First-principles data

Within MACE-MPA-0 (machine-learned potential), Ag3Al3CoTi in P2, no. 3 (remark: doubtful: the cell and its end members may not have kept one structure) is found to have a ΔH_mix relative to CoAg3Al4 (C222) and CoAg3Ti4 (C222) of -23.68 meV/atom.